PBE+D3(BJ) predicts that NaAgGa₂Br₈ (Amm2, #38) has a D_calc of 3.779 g/cm³, a mean nearest-neighbour distance of 2.443 Å, a unit-cell edge length a of 10.63 Å, a b of 10.56 Å, a cell length c of 7.115 Å and an average distance between Na and its 4 nearest neighbours of 2.886 Å. LDA predicts that Pd3Pt5Se8 (P1) (remark: doubtful: it includes the strain energy of another functional's geometry) has an E_f of -0.29 eV atom⁻¹. HSE06 predicts that the (100) facet of Pb₅SeTe₄ (C2/m, #12) (19.8-Å-thick slab) has an ionization potential (IP) of 5.16 eV. MACE-MPA-0 (machine-learned potential) predicts that a neutral Zr vacancy in C15 ZrNi₂ (24-atom simulation cell, Ni-rich chemical potentials) has an E_f of -0.39 eV.